DFT results

| Compound | Space group | Case | Method | Remark | Result |
|---|---|---|---|---|---|
| Cd2MgCu3P4 | P-42m | - | LAK | doubtful: it includes the strain energy of another functional's geometry | mixing energy relative to Cu3Cd3P4 and Cu3Mg3P4 in the P-43m structure 5.401 meV/atom |
| Ga3InSe4 | P21/m | neutral In vacancy defect, 32-atom cell, from the pure elements | PBE+D3(BJ) | - | E_form 2.22 eV |
| GeSi2N4 | Cc | - | AM05 | - | calculated band gap 3.36 eV |
| Si5C | I-4m2 | (100) facet, 5.4 Å film, hydrogen-capped | PBEsol+D3(BJ) | - | E_vac − E_CBM 3.85 eV |
| CoNiSi4 | R-3m | (11-20) facet, 5.7 Å film | SevenNet-l3i5 (machine-learned potential) | - | E_surf 1.49 J/m² |
| AlB2-type MgB2 | P6/mmm | O substituting for B, 1 in 16 | DFT (LDA) | - | density of states within about 0.4 eV of the Fermi energy 0.211 states/eV per atom |
| NaReO4 | I41/a | (001) surface, 5.8 Å film | DFT-PBEsol | - | E_vac − E_CBM 4.33 eV |
| Cd3Au | Pm-3m | (111) facet, 7.4 Å film | DFT-PBEsol | - | work function Φ 4.44 eV |